crystal & functional & remark & defect segregation energy, E_seg, from the NiAl bulk to the boundary (negative for attraction) [eV] \\
\hline
diffusion of the interstitial B along the Σ9 (221)[1-10] symmetric tilt grain boundary in CsCl-type NiAl & RPBE & not checked against measurements; some host atoms leave their sites in the lowest form & -1.66 \\